Q: What does DFT (LDA) give for Te4Ti3 (space group P6_3/m)?
A: The density of states N(E) averaged over approximately E_F ± 0.4 eV is 0.644 states/eV per atom, the Hill-averaged shear modulus G_H is 39.15 GPa, the VRH Young's modulus is 95.12 GPa, the elastic stiffness constant C11 is 93.32 GPa, the elastic stiffness constant C12 is 32.19 GPa and the elastic stiffness constant C13 is 36.01 GPa.

Q: What does DFT-PBEsol give for La2NiSn (space group Pnma)?
A: The density of states N(E) averaged over approximately E_F ± 0.4 eV is 0.826 states/eV per atom.

Q: What does OFR2 give for Au9Cu2Mn (space group P4/mmm) (at 15 GPa)?
A: The density of states N(E) averaged over approximately E_F ± 0.4 eV is 0.342 states/eV per atom, the near-E_F spin polarization is -25.55 % and the highest spin moment of any atom is 4.096 μ_B.

Q: What does DFT-PBEsol give for C4HfPZr7 (space group R3m)?
A: The density of states N(E) averaged over approximately E_F ± 0.4 eV is 0.424 states/eV per atom, the Hill-averaged shear modulus G_H is 89.90 GPa, the VRH Young's modulus is 222.1 GPa, the elastic stiffness constant C11 is 316.0 GPa, the elastic stiffness constant C12 is 74.01 GPa and the elastic stiffness constant C13 is 73.13 GPa.

Task: estimate the WC result for As2CdSi (space group Ama2).
Answer: density of states N(E) averaged over approximately E_F ± 0.4 eV 0.183 states/eV per atom

Q: What does DFT-PBEsol give for Cu2Ga2HfZr (space group P-6m2) (P-6m2 order with 75% unlike pairs)?
A: The density of states N(E) averaged over approximately E_F ± 0.4 eV is 0.524 states/eV per atom.

Q: What does DFT-PBEsol give for Hf4NiPb4Pd7 (space group P-43m)?
A: The density of states N(E) averaged over approximately E_F ± 0.4 eV is 0.450 states/eV per atom.

Task: estimate the HSE12 result for Cu21Ir2Rh (space group P2/m).
Answer: density of states N(E) averaged over approximately E_F ± 0.4 eV 0.294 states/eV per atom

Q: What does r2SCAN+rVV10 give for AsCrZr (space group Pnma)?
A: The density of states N(E) averaged over approximately E_F ± 0.4 eV is 0.389 states/eV per atom and the highest spin moment of any atom is 3.020 μ_B.

Q: What does HSE03 give for Sc2Mo2BC2 (space group P1)?
A: The density of states N(E) averaged over approximately E_F ± 0.4 eV is 0.382 states/eV per atom.

Task: estimate the DFT (LDA) result for In2Ga5PSb6 (space group R3m) (on the lattice of In2Ga5PAs6).
Answer: density of states N(E) averaged over approximately E_F ± 0.4 eV 0.070 states/eV per atom

Q: What does DFT-PBEsol give for InNb2PdV2 (space group Cmm2) (-0.8% uniaxial strain along [010])?
A: The density of states N(E) averaged over approximately E_F ± 0.4 eV is 0.824 states/eV per atom, the ΔE vs. the undeformed cell is 0.808 meV atom⁻¹ and the axial stress under uniaxial loading (tensile positive) is -1.709 GPa.